Calculated properties

## reaction cyclo[C(C(C)(CH3))CCC(C)CHCH]* → CH3C(C)C(CC)CHCHCC* on Ru(0001)
r2SCAN+rVV10//rev-vdW-DF2 results
remark: the same calculation in rev-vdW-DF2 missed its lab check
reaction barrier measured from the adsorbed reactant: 0.86 eV

## dissociation of adsorbed NH into adsorbed H and N on Mo(110)
RPBE//rev-vdW-DF2 results
reaction barrier measured from the adsorbed reactant: 1.19 eV